DFT results

1. Al2S3 in Cc: DFT-r2SCAN optical dielectric constant calculated with r2SCAN 4.48
2. HfOSe in P213: DFT-r2SCAN optical dielectric constant calculated with r2SCAN 7.59
3. Hg4Ga2Te6IBr in P1: DFT-r2SCAN optical dielectric constant calculated with r2SCAN 8.82
4. Si3As2S3 in Imm2: DFT-r2SCAN optical dielectric constant calculated with r2SCAN 7.38
5. Mg2Hf(CN2)N2 in P-3m1: DFT-r2SCAN optical dielectric constant calculated with r2SCAN 5.21
6. Zr(TeO3)2 in P2_1/c: DFT-r2SCAN optical dielectric constant calculated with r2SCAN 3.82
7. Zn4In2As3I5 in Amm2: DFT-r2SCAN optical dielectric constant calculated with r2SCAN 6.43
8. PtGaSe3 in P-3m1: DFT-r2SCAN optical dielectric constant calculated with r2SCAN 13.08
9. Cd2ZnSe2S in Cmc21: DFT-r2SCAN optical dielectric constant calculated with r2SCAN 6.06
10. chalcopyrite cadmium tin phosphide: DFT-r2SCAN optical dielectric constant calculated with r2SCAN 10.70 [observed: electronic permittivity = 10 (chalcopyrite)]
11. KBaSnNbO6 in F-43m: DFT-r2SCAN optical dielectric constant calculated with r2SCAN 4.49
12. ZrSn2O6 in Pnnm: DFT-r2SCAN optical dielectric constant calculated with r2SCAN 4.25